Ruddlesden-Popper form of Sr5Ti4O13, (001) film at +3% biaxial strain, space group Cmc21, the ideal Ruddlesden-Popper cell's axes a ≤ b; PBEsol (remark: not checked against measurements; the cell is polar, so this may be a frozen ferroelectric's response); ionic polarisation using formal charges: 26.1 μC/cm²
anatase TiO2 with 1 Be for Ti and 2 F for O in 8 formula units, lowest arrangement found, stress-free, space group P1, the ideal anatase cell's axes a ≤ b; PBEsol (remark: not checked against measurements; the cell is polar, so this may be a frozen ferroelectric's response; includes local shifts around the defects); ionic polarisation using formal charges: 17.5 μC/cm²
a (100) superlattice of rutile TiO2 and HfO2, 3 and 3 cation planes in turn, stress-free, space group P2, the ideal rutile cell's axes; r²SCAN+rVV10 (remark: not checked against measurements; the cell is polar, so this may be a frozen ferroelectric's response; undoped rutile TiO2 comes out much too soft); ionic polarisation using formal charges: 19.0 μC/cm²
Ba-substituted perovskite SrTiO3 (1 Ba on Sr sites per 4 formula units), (001) film at -3% biaxial strain, space group Cmm2, pseudocubic axes a ≤ b; LDA (remark: not checked against measurements; for one orientation of the dopants; the cell is polar, so this may be a frozen ferroelectric's response; omits the quantum motion that keeps real SrTiO3 non-polar; includes local shifts around the defects); ionic polarisation using formal charges: 22.3 μC/cm²
Zr-substituted perovskite SrTiO3 (4 Zr on Ti sites per 8 formula units), one SQS supercell, zero stress, Cc symmetry, apc ≤ bpc ≤ cpc; LDA (remark: not checked against measurements; the cell is polar, so this may be a frozen ferroelectric's response; omits the quantum motion that keeps real SrTiO3 non-polar; includes local shifts around the defects); ionic polarisation using formal charges: 12.8 μC/cm²
anatase-phase TiO2 in which hafnium replaces 4 of the titanium atoms in 8 formula units, P21, one SQS, σij = 0, ideal anatase frame with a ≤ b; r²SCAN+rVV10 (remark: not checked against measurements; the cell is polar, so this may be a frozen ferroelectric's response; includes local shifts around the defects); ionic polarisation using formal charges: 3.0 μC/cm²
anatase TiO2 with 1 B for Ti and 1 Ta for Ti in 8 formula units, lowest arrangement found, stress-free, space group P1, the ideal anatase cell's axes a ≤ b; LDA (remark: not checked against measurements; the cell is polar, so this may be a frozen ferroelectric's response; includes local shifts around the defects); ionic polarisation using formal charges: 21.8 μC/cm²
Y/F co-substituted rutile TiO2 (1 Ti-site Y and 1 O-site F per 16 f.u.), lowest-energy arrangement identified, zero stress, space group Cm (No. 8), axes of the ideal rutile cell with a ≤ b; r²SCAN+rVV10 (remark: not checked against measurements; the rutile cell can't hold a distortion that may lower it; functionals disagree on how polar it is; the cell is polar, so this may be a frozen ferroelectric's response; undoped rutile TiO2 comes out much too soft; includes local shifts around the defects); ionic polarisation using formal charges: 3.0 μC/cm²